clean (2×2)-reconstructed AlN(000$\bar{1}$) with aluminum adatoms, reaction AsH3(g) → AsH2* + H* (dissociative adsorption; AsH2 goes to the Al adatom and H to the N rest atom) at an adatom and the nearest rest atom (bare Al and bare N), A = 1.00 nm² per surface cell / RPBE//r2SCAN+rVV10 (remark: not checked against measurements) / precursor-state adsorption energy before reaction (negative = bound): -0.53 eV / product energy referenced to the separated reactants: -2.74 eV
hydrogen-passivated (2×1) reconstruction of the silicon (001) surface, outside the reaction site, reaction H2S(g) → SH* + H* (dissociative adsorption) at neighbouring atoms of two dimers in one row (bare Si and bare Si), A = 2.36 nm² per surface cell / HSE06-D3(BJ)//r2SCAN+rVV10 (remark: not checked against measurements) / precursor-state adsorption energy before reaction (negative = bound): -0.27 eV / product energy referenced to the separated reactants: -2.89 eV
β-Si$_3$N$_4$ (0001) surface with NH$_2$ and NH densities of 6.0 and 6.0 nm⁻², respectively, reaction N-H* + Ni(acac)2 → N-Ni(acac)* + Hacac (first ligand exchange), A = 1.50 nm² per surface cell / RPBE//r2SCAN+rVV10 (remark: not checked against measurements) / precursor-state adsorption energy before reaction (negative = bound): 0.78 eV / ΔE$_{rxn}$ from the separated reactants to the separated products: 1.73 eV / energy of the separated products relative to the separated reactants, at the best site found: 1.23 eV / reaction energy from separated reactants to adsorbed products, before desorption: 1.95 eV / energy cost of desorbing the gaseous product from the surface: -0.21 eV
α-cristobalite SiO$_2$(101) at a hydroxyl coverage of 4.9 nm⁻² (one OH per silanol Si), reaction O-Si(OEt)3* + H2O2 → O-Si(OEt)2(OOH)* + EtOH (co-reactant's ligand exchange; following O-H* + Si(OEt)4 → O-Si(OEt)3* + EtOH; the grafted Si is bonded to one O of the surface), in-plane supercell area of 1.63 nm² / HSE06-D3(BJ)//r2SCAN+rVV10 with a CCSD(T) cluster correction (remark: not checked against measurements) / energy of adsorption of the unreacted species (exothermic taken as negative): -0.63 eV / ΔE$_{rxn}$ (separated reactants → separated products): 0.47 eV / reaction energy from isolated reactants to adsorbed products (before desorption): -0.36 eV / ΔE for desorption of the volatile product: 0.82 eV
Ge(100)-(2×1), with one Br on each dimer atom, etch step (*Ge)2GeBr2 + Br(g) → (*Ge)GeBr3 + *Ge• (Br• breaking the Ge-Ge back bond; once the site has reacted with 1 Br2), 1.28 nm² cell / HSE06-D3(BJ)//r2SCAN+rVV10 with a ωB97M-V cluster correction (remark: not checked against measurements; includes the strain of a crowded layer; one ligand starts as a bridge to another atom; without the halogen atom's spin-orbit coupling) / adsorption energy of the unreacted molecule (negative = exothermic): -0.38 eV
bare monoclinic HfO2(001), etch step *HfBr2 + HBr(g) → *HfBr2-Br + H (on 1 O), where Br is shared with Hf (HBr splitting its H-Br bond; once the site has reacted with 2 HBr), 1.06 nm² cell / r2SCAN+rVV10 (remark: not checked against measurements; the surface is metastable, as it has a lower form) / adsorption energy of the unreacted molecule (negative = exothermic): -0.33 eV
ZnF$_2$(110) with a single extra ZnF$_2$ formula unit, ligand transfer F* + AlCl(CH3)2 → CH3* + AlFCl(CH3), which hands CH3 to the added Zn atom (originally bonded to 5 F), surface area of 1.65 nm² per cell / r2SCAN+rVV10 (remark: not checked against measurements) / adsorption energy of the unreacted molecule (negative = exothermic): -2.43 eV
clean (110) facet of GaAs, etch step CH3F(g) → CH3 (on 1 As) + F (on 1 Ga) (CH3F breaking its C-F bond), simulation cell of 1.35 nm² / HSE06-D3(BJ)//r2SCAN+rVV10 (remark: not checked against measurements) / adsorption energy of the pre-reaction complex (negative if exothermic): -0.39 eV / relative energy of the product (separated reactants = 0): -1.48 eV
(0001) surface of α-Al$_2$O$_3$, hydroxylated with 15.3 bridging OH per nm², reaction O-H* + Ge(OEt)4 → O-Ge(OEt)3* + EtOH (first ligand exchange), in-plane supercell area of 1.37 nm² / r2SCAN+rVV10 (remark: not checked against measurements) / energy of adsorption of the unreacted species (exothermic taken as negative): -1.31 eV / ΔE$_{rxn}$ (separated reactants → separated products): -0.75 eV / E(separated products) − E(separated reactants) at the best site found: -1.02 eV / reaction energy from isolated reactants to adsorbed products (before desorption): -1.62 eV / ΔE for desorption of the volatile product: 0.87 eV
clean Co(0001), reaction Pt(MeCp)Me3 → Pt(MeCp)Me2* + Me* (dissociative adsorption), A = 0.84 nm² per surface cell / rev-vdW-DF2//r2SCAN+rVV10 (remark: not checked against measurements) / precursor-state adsorption energy before reaction (negative = bound): -0.74 eV / product energy referenced to the separated reactants: -1.68 eV
diamond(001)-2×1 with the rest of the surface covered by H, reaction NH3(g) → NH2* + H* (dissociative adsorption) at the two atoms of one dimer (bare C and bare C), A = 1.01 nm² per surface cell / r2SCAN+rVV10 (remark: not checked against measurements) / precursor-state adsorption energy before reaction (negative = bound): -0.23 eV / product energy referenced to the separated reactants: -2.90 eV
otherwise H-covered GaN(0001), reaction SiH2Cl2(g) + NH2* → NH(SiH2Cl)* + HCl(g) (exchange with a surface group; the molecule's Si atom gives one of its own H atoms to the leaving group, and takes the surface's) at a surface Ga atom, H on three top atoms in four, a neighbouring Ga bears H, 1.05 nm² cell / rev-vdW-DF2//r2SCAN+rVV10 (remark: not checked against measurements; the surface rearranged as it relaxed) / precursor-state adsorption energy before reaction (negative = bound): -0.55 eV